Within r2SCAN, YGa2ScN4 (Pmm2) is found to have an average volume per atom of 14 A^3/atom.
ordered In₀.₅Al₀.₅S (No. 2) was studied in WC, where its average volume per atom equals 23 A^3/atom.
Within r2SCAN+D3(BJ), ZnSnCdO₃ (No. 11) is found to have an average volume per atom of 14 A^3/atom.
Within r2SCAN+rVV10, Ir₄Cr₅ (No. 139) is found to have an average volume per atom of 13 A^3/atom.
GeAs₂ (germanium diarsenide) (No. 12) was studied in PET-OMat-S (machine-learned potential), where its average volume per atom equals 20 A^3/atom.
Within r2SCAN+D3(BJ), Ti4Nb3 (I4/mmm) is found to have an average volume per atom of 17 A^3/atom.
ordered In₀.₂Al₀.₈N (No. 87) was studied in PET-OMat-S (machine-learned potential), where its average volume per atom equals 9 A^3/atom.
Within HSE06+D3, MgSn4ZnO6 (Cm) is found to have an average volume per atom of 17 A^3/atom.
Within PBEsol, ordered Al₀.₂₅Ga₀.₇₅As₀.₂₅Sb₀.₇₅ (No. 8) is found to have an average volume per atom of 27 A^3/atom.
Within r2SCAN, Ca₂SrO₃ (No. 164) is found to have an average volume per atom of 15 A^3/atom.
Al₅Ni₃PtRu (No. 99) was studied in PBEsol, where its average volume per atom equals 13 A^3/atom.
Within PET-MAD-S 1.6 (machine-learned potential), WNa₃O₃F₃ (No. 146) is found to have an average volume per atom of 13 A^3/atom.